First-principles data

Q: What does DFT (r2SCAN) give for Yb-doped antipolar orthorhombic Pbca ZrO2 with 18.8% Yb on the cation sites and 4.69% charge-compensating O vacancies on the O sites (zero external stress, random alloy modelled by one Zr26Yb6O61 SQS) (remark: not checked against measurements; a more distorted form of the stress-free antipolar phase is lower)?
A: The shortest pseudocubic lattice parameter is 5.132 Å, the b_pc (a_pc ≤ b_pc ≤ c_pc) is 5.140 Å and the longest pseudocubic lattice parameter is 5.245 Å.

Q: What does HSE06 on r2SCAN geometries give for a Zn atom (neighbours O at 1.94, 1.97, 2.01 and 2.07 Å; nearest metal Ga at 2.94 Å; 2.45 Å from the defect) at interstitial H (charge 0; as H on metal; nearest metals Zn at 1.7 Å, Zn at 2.4 Å, Ga at 2.6 Å, Zn at 2.9 Å and Ga at 3.0 Å) in a-Ga-Zn-O (cation ratio Ga:Zn = 1:1) (remark: a learned potential made the glass; this form is never the stable one in HSE06)?
A: The s contribution to the local spin moment in the PAW sphere is -0.002 electrons, the atomic p spin population (PAW sphere) is -0.001 electrons and the spin-up minus spin-down d occupation in the atom's PAW sphere is 0.007 electrons.

Q: What does r2SCAN+rVV10 give for wurtzite AlN co-doped with Ca (8.33% of cation sites) and Hf (8.33% of cation sites) ((0001) film, equibiaxial strain -2%, one SQS realization, cell contents Al40Ca4Hf4N48) (remark: not checked against measurements)?
A: The static dielectric constant in the c-plane, strain-clamped is 8.50 and the static dielectric constant along c at fixed strain is 10.45.

Task: estimate the r2SCAN+rVV10 result for a Si atom (bonded to 3 Cl, and to Ti of the surface) of intact adsorbed Si2Cl6 on bare TiN(100) (coverage 0.86 per nm²) (remark: partly dissociated, with a bond stretched by over 18%).
Answer: smallest bonded Si–Cl distance 2.06 Å, longest Si–Cl bond length 2.24 Å, d(Si–Ti_surf) 2.70 Å and perpendicular height above the outermost heavy atom of the adsorbate-free substrate 2.5 Å

Q: What does RPBE on rescaled rev-vdW-DF2 geometries give for near-surface diffusion of atomic F into the Mo(110) slab (the most weakly bound atom of an adsorbed layer of 5.3 F atoms/nm² (3 per cell), with the others left on the surface, from its most stable site on the surface to that 2.15 to 4.3 Å deep) (remark: not checked against measurements; the saddle leads to a state with another adatom moved)?
A: The overall barrier height excluding zero-point energy is 5.93 eV.

Q: What does PBEsol ΔSCF on r2SCAN+rVV10 geometries give for a Xe atom (no bond to the surface) of reacted XeF2 (split into Xe (with no bond to the surface), F (on Si) and HF (with H from the slab, with no bond to the surface)) on Si(111) with a full monolayer of H, one bound to each top Si atom (surface concentration Γ = 0.87 nm⁻²) (remark: not checked against measurements; other products may be lower)?
A: The Xe 3d5/2 XPS peak shift in binding energy, referenced to Xe with 2 bonded F neighbours in XeF2 vapour is -4.36 eV.

Q: What does transition-state theory on rev-vdW-DF2//r2SCAN+rVV10 give for the reaction O-H* + Ru(tmm)(CO)3 → O-Ru(CO)3(tmm·H)* (Ru(tmm)(CO)3 = tricarbonyl(trimethylenemethane)ruthenium) at a full inhibitor layer of butyltrihydroxysilane (bound by Si(nBu)(OH)3 → SiC4H11O3* + H*; 2.8 per nm²) on methyl-functionalized amorphous SiO2 (model of SiOCH) with 2.8 Si-CH3/nm² and 1.4 OH/nm² (surface cell area 1.45 nm², p = 10 Pa) (remark: not checked against measurements; from a constrained structure, not a true saddle; one patch of a glass that a learned potential made; the product can fall back, so it assumes a further step that takes 1 s; the slab may have a lower form; the true top may be higher; with estimated vibrations)?
A: The log10 of the net rate per site in s⁻¹ at 150 °C, ignoring competing reactions is -28.2, the log10 of the net rate per site in s⁻¹ at 250 °C, ignoring competing reactions is -25.5 and the log10 of the net rate per site in s⁻¹ at 350 °C, ignoring competing reactions is -23.6.

Q: What does DFT (r2SCAN) give for an O atom (neighbours Ga at 1.81 Å (which has 4 O), In at 2.18 Å (6 O), In at 2.20 Å (5 O); 2.52 Å from the defect) at an O vacancy (charge +2; the missing O was bonded to 3 In and 1 Ga; nearest metals In at 2.2 Å, Ga at 2.2 Å, In at 2.4 Å, In at 2.7 Å and Zn at 3.0 Å) in amorphous In-Ga-Zn oxide (In:Ga:Zn = 4:1:1) (remark: such values missed their lab check; a learned potential made the glass; includes a lasting rearrangement of the glass)?
A: The NQCC C_Q for ¹⁷O is 5.93 MHz and the EFG asymmetry parameter η is 0.30.

Q: What does PBE0-D3(BJ)//ωB97X-D3(BJ) give for the gas-phase dissociative electron attachment e⁻ + Si(NMe2)4 → Si(NMe2)3⁻ + NMe2 (remark: not checked against measurements)?
A: The thermodynamic threshold (T = 0 K) is 3.09 eV.

Task: estimate the r2SCAN ΔSCF result for the Mg–C complex (MgHf–CO) in monoclinic HfO2 (P2_1/c) (charge +2, on the O site with 3 Hf at 2.04 to 2.14 Å, atom: O with 1 C at 1.31 Å, 1 Mg at 2.23 Å and 2 Hf at 2.42 to 2.63 Å, 1.3 Å from the defect) (remark: such values missed their lab check).
Answer: ΔE_B(O 1s) relative to the same site in the perfect lattice 2.85 eV, O 1s BE shift referenced to the mean over O sites in the pristine host 2.60 eV, initial-state term of ΔE_B(O 1s) (defective minus perfect crystal, same site) 2.54 eV and final-state contribution to the O 1s core-level shift relative to the same site in the perfect crystal 0.31 eV

Task: estimate the DD-PBE0 on HSE06 geometries result for Li on Zn's site next to N on O's site in InGaZnO4 (P2/m) (Ga and Zn ordered in rows, charge +1, spin 1/2, on the O site with 2 Ga and 2 Zn at a mean 2.03 Å, about C1 symmetry, nucleus: Zn with 4 O at 1.95 to 2.21 Å, 2.34 Å from the atom with the most spin) (remark: this charge is never the stable one; the isotropic part lacks core polarization).
Answer: isotropic hyperfine coupling constant of ⁶⁷Zn 9.29 MHz and b(⁶⁷Zn) (hyperfine convention A∥ = a + 2b) 3.69 MHz

Q: What does RPBE give for the twin boundary on (31-41) in AlB2-type TiB2 (remark: not checked against measurements)?
A: The work of separation is 4.22 J/m^2.

Task: estimate the DFT (r2SCAN) result for polar o-ZrO2 co-doped on the cation sublattice with In (6.25%) and Nb (6.25%) (stress-free, single Zr28In2Nb2O64 special quasirandom structure, collective polarization reversal through the nonpolar tetragonal intermediate) (remark: the same calculation in r2SCAN+rVV10 missed its lab check; real films switch at far lower fields).
Answer: intrinsic switching field from the maximum slope of the energy path, forward 8.6 MV/cm and E_c (intrinsic, max. path slope, backward) 9.1 MV/cm

Task: estimate the r2SCAN+rVV10//rev-vdW-DF2 result for the fragmentation of a C6 chain adsorbed on Al/Ir-terminated IrAl(110) into surface-bound CCCC and C2 (chain-C6: a chain of bare carbon atoms) (remark: the same calculation in rev-vdW-DF2 missed its lab check).
Answer: activation energy from the adsorbed reactant 1.15 eV

Q: What does unimolecular rate theory on CCSD(T)//PBE0-D3(BJ) give for gaseous Al(N(CH3)2)2(dmap) (10 Pa in 100 Pa of N2, dmap: 1-dimethylamino-2-propoxide) (remark: the same calculation in ωB97M-V missed its lab check on main-group rates)?
A: The log₁₀ of the overall single-step unimolecular decomposition rate (s⁻¹) at 100 °C is -11.1, the log₁₀ of the overall single-step unimolecular decomposition rate (s⁻¹) at 200 °C is -6.0, the log₁₀ of the overall single-step unimolecular decomposition rate (s⁻¹) at 300 °C is -2.6, the log₁₀ of the overall single-step unimolecular decomposition rate (s⁻¹) at 400 °C is -0.3 and the thermal decomposition temperature, defined by k = 0.01 s⁻¹ for total one-step unimolecular decomposition is 325 °C.

Q: What does r2SCAN+rVV10 give for the reaction MoOCl3* + H2 → MoHCl3(OH)* on AlN(0001) terminated by 75% Al-NH2 and 25% Al-NH3, following the surface step N-H(s) + MoOCl4 → N-MoOCl3(s) + HCl (1.00 nm² of surface per supercell) (remark: the polar slab has an unscreened field; the precursor's own reaction is doubtful; the reference surface relaxed to a lower form)?
A: The Bader charge of the reacting Mo atom at the transition state is 2.33 e and the Bader charge of the reacting O atom at the transition state is -1.00 e.

Task: estimate the detailed balance with unit sticking on r2SCAN+rVV10//rev-vdW-DF2 result for cyclic CH2CH2CH2CHCH adsorbed on Si-terminated TaSi2(10-12) (remark: the same calculation in rev-vdW-DF2 missed its lab check on binding energies).
Answer: common logarithm of the desorption rate coefficient k_des in s⁻¹ at 200 °C 5.3, common logarithm of the desorption rate coefficient k_des in s⁻¹ at 300 °C 7.5 and common logarithm of the desorption rate coefficient k_des in s⁻¹ at 400 °C 9.0

Task: estimate the r2SCAN+rVV10 result for polar orthorhombic HfO2 (space group 29) with cation-site Mg at 3.12% and compensating O vacancies on 1.56% of the O sublattice (biaxially strained (-3%) (001) film, single Hf31MgO63 SQS, coherent polarization reversal, O-crossing path through Pbcm (cation planes traversed)) (remark: not checked against measurements).
Answer: ferroelectric switching barrier 113.7 meV per formula unit, energy difference between the reversed and initial states at fixed dopant positions -0.1 meV per formula unit and ½ΔP on switching, c-axis component 65.3 μC/cm²

Q: What does hybrid DFT (HSE06) give for Ge on Al's site in α-Al2O3 (R-3c) (charge -2, spin 1/2, about C3 symmetry, nucleus: Al with 6 O at 1.84 to 2.00 Å, 4.52 Å from the atom with the most spin, mean of 3 alike) (remark: this charge is never the stable one; the isotropic part lacks core polarization)?
A: The isotropic ²⁷Al HFCC is 6.07 MHz and the axial hyperfine coupling constant b of ²⁷Al with A∥ = a + 2b is 0.57 MHz.

Task: estimate the CCSD(T)//ωB97X-D3(BJ) result for the gas-phase dissociation ZrMeCl2 → ZrMeCl + Cl (remark: not checked against measurements; a ground state's spin is unsure).
Answer: bond dissociation energy at 0 K 5.43 eV

Q: What does r2SCAN+rVV10 give for the reaction BH3(g) → BH2* + H* (dissociative adsorption; BH2 goes to the C atom and H to the Si atom) at an atom of a step's edge and a top atom bonded to it (bare C and bare Si) on 4H-SiC(0001) with bilayer-height steps and H termination away from the reaction site (slab model with a 2.62 nm² lateral cell) (remark: not checked against measurements)?
A: The energy of reaction, from isolated reactants to product is -3.23 eV.

Q: What does r2SCAN+rVV10//rev-vdW-DF2 give for the reaction RuCl2(CO)3* + AlH3* → RuCl(CO)3* + AlH3Cl* on Ru(0001) (remark: this method puts whole depositions too far uphill)?
A: The reaction energy E_rxn, non-interacting separate adsorbates is -1.41 eV.

Q: What does HSE06 + transition-state theory with r2SCAN prefactors give for oxygen vacancy in amorphous In–Ga–O (In:Ga = 3:1) (independent structural model 8 with 180 atoms) (remark: a learned potential made the glass; not checked against measurements; corrected for the glass's own relaxation)?
A: The activation energy of the defect diffusion coefficient, charge +2, 100–400 °C is 1.62 eV and the log10 of the diffusion prefactor in cm²/s (charge +2, 100 to 400 °C) is 0.5.

Task: estimate the r2SCAN ΔSCF result for B on Ge's site next to P on Ge's site in zinc-blende SiGe (F-43m) (an ordered alloy, charge 0, atom: B with 4 Si at 2.08 to 2.11 Å, part of the defect) (remark: such values missed their lab check, which had only other elements; one k-point can split like atoms by about 0.3 eV).
Answer: B 1s BE shift referenced to the boron-on-germanium defect with charge -1 0.34 eV, initial-state B 1s binding-energy shift with respect to the B_Ge defect with charge -1 0.35 eV and final-state contribution to the B 1s core-level shift relative to B on the Ge site in charge state -1 -0.01 eV